compound & symmetry & method & mean Bader charge (Sc) [e] & mean Bader charge (Ga) [e] & mean Bader charge (Sn) [e] \\
\hline
Sc$_{2}$Ga$_{2}$Sn & P4/mbm & r2SCAN & 1.46 & -1.14 & -0.65 \\